Calculated properties

| compound | space group | system | theory | remark | non-radiative electron-capture barrier by Marcus theory, starting from charge state +1 [eV] |
|---|---|---|---|---|---|
| ordered Hf0.5Zr0.5O2 | Pc | Au dopant on a Hf site, net magnetization 0 μB (q = +1), 1 μB (q = 0) | HISS | such barriers missed their lab check, and real ones can be far lower | 1.21 |